Within GGA-PBEsol, an isolated sheet of ordered Mo0.75W0.25PBr (remark: doubtful: it includes the strain energy of another functional's geometry) is found to have an enthalpy of mixing from the two-dimensional end members MoPBr and WPBr of the same structure type of -2.363 meV/atom.